DFT results

At the DD-PBE0 on HSE06 geometries level, Ni on Al's site in wurtzite AlN (space group P63mc) (charge +1, spin 1, about C3v symmetry, nucleus: Al with 4 N at 1.89 Å, 5.03 Å from the atom with the most spin) (remark: may be spin-contaminated) shows a ²⁷Al nuclear quadrupole coupling constant (NQCC) of 0.48 MHz and an integrated spin magnetization in the atom's Voronoi volume of 0.002 electrons.

At the HSE06 level, Ca on Al's site next to Zn on Al's site in alpha-Al2O3 (space group R-3c) (charge -1, spin 1/2, about C1 symmetry, nucleus: Al with 6 O at 1.85 to 1.96 Å, 1.91 Å from the atom with the most spin) shows a ²⁷Al nuclear quadrupole coupling constant (NQCC) of 3.69 MHz, an EFG asymmetry (Vxx − Vyy)/Vzz of 0.62, an integrated spin magnetization in the atom's Voronoi volume of 0.002 electrons, an atomic s spin population ρs (PAW sphere) of -0.001 electrons and a d-projected spin magnetization within the atom's PAW sphere of 0.002 electrons.